Computed values

When an orthorhombic Ir3Zn(100) slab in Imm2, No. 44 (t_film = 4.1 Å) is calculated with r2SCAN meta-GGA (remark: doubtful: it includes the strain energy of another functional's geometry), the specific surface energy is 2.7 J/m2.